Calculated properties

At the HSE06 level, Au₂SnSb (gold tin antimonide) (R3̄m) shows a computed band-gap energy of 0.00 eV. At the r2SCAN+rVV10 level, Cd3Pb2STe4 (R3m) shows a formation energy per atom of -0.39 eV per atom. According to r2SCANh, LiFeF₄ (lithium iron fluoride) (Cmmm) (+1.6% uniaxial strain parallel to [100]) has a total magnetic moment per atom of 0.00 μ_B/atom. According to SCAN+rVV10, rock-salt MgSe (Fm-3m) has a computed smallest direct gap of 3.450 eV. In experiments on MgSe (zinc blende, F-43m), the band gap is 4.05 eV (300 K).